DFT results

PdGeSeS2 in C2/m, no. 12 / r2SCAN+rVV10 and r2SCAN / electron Frohlich coupling: 0.201 / electron polaron binding: 7.6 meV / electron polaron mass: 0.43 m_e / hole Frohlich coupling: 0.333 / hole polaron binding: 13 meV / hole polaron mass: 1.2 m_e
Na2LiAlF6 in P21/c / r2SCAN / electron Frohlich coupling: 4.59 / electron polaron binding: 287 meV / electron polaron mass: 1.9 m_e / mean longitudinal polar phonon: 58 meV